Computed values

1. In3 N2 P1 [P1], neutral native indium interstitial (Inᵢ), 24-atom simulation cell, with respect to the elemental phases: DFT-PBEsol (remark: doubtful: it includes the strain energy of another functional's geometry) formation energy E_f 3.35 eV
2. Sb2 Sn2 Te5 [P3̄m1], neutral tellurium-site vacancy (V_Te) (next to 3 Sb), 36-atom simulation cell, with respect to the elemental phases: DFT (LDA) (remark: doubtful: it includes the strain energy of another functional's geometry) formation energy E_f 1.90 eV